Calculated properties

polar Pca2₁ Hf0.25Zr0.75O2 containing Al on 6.25% of cation sites together with compensating O-site vacancies on 1.56% of O sites (zero stress, one Zr23Hf7Al2O63 special quasirandom structure (SQS)) was studied in HSE06 (remark: not checked against measurements), where its mean optical permittivity equals 4.52. La,P-codoped polar orthorhombic Hf0.5Zr0.5O2 (Pca2₁) with 3.12% La and 3.12% P on the cation sites (zero stress, one Hf15Zr15LaPO64 special quasirandom structure (SQS)) was studied in r²SCAN+rVV10 (remark: not checked against measurements), where its mean optical permittivity equals 4.81. Ti-alloyed polar Pca2₁ Hf0.75Zr0.25O2 with Ti on 3.12% of cation sites (zero stress, one Hf23Zr8TiO64 special quasirandom structure (SQS)) was studied in r2SCAN (remark: not checked against measurements), where its mean optical permittivity equals 4.86. Within HSE06, polar Pca2₁ HfO2 containing Ho on 12.5% of cation sites together with compensating O-site vacancies on 3.12% of O sites (zero stress, one Hf28Ho4O62 special quasirandom structure (SQS)) (remark: not checked against measurements) is found to have a mean optical permittivity of 4.30.